Computed values

At the r²SCAN ΔSCF on r²SCAN+rVV10 geometries level, an N atom (in C8H25N4Sn; bonded to H, 2 C and Sn; donating an H bond to O) of reacted Sn(NMe2)4 (turned into C8H25N4Sn (with H from the slab, on Hf and O)) on HfO2(001) (monoclinic, hydroxylated, bridging OH at 7.6 nm⁻²) (areal coverage of 0.95 per square nanometer) (remark: its lab check passed, but had no case like this; other products may be lower) shows an EB(N 1s) (adsorbate-free surface E_vac = 0, calibrated to one experimental line) of 404.91 eV.